- YRhZn, (10-10) film, ~12 Å thick, indexed on the ordered crystal's axes, outermost Rh replaced by Co: r²SCAN work function 3.0 eV
- BaTa2As2O11 [R-3m], Nb substituting for Ta, 25% Nb: HLE17 calculated widest gap near the Fermi level 2.538 eV, calculated gap between filled and empty levels 2.538 eV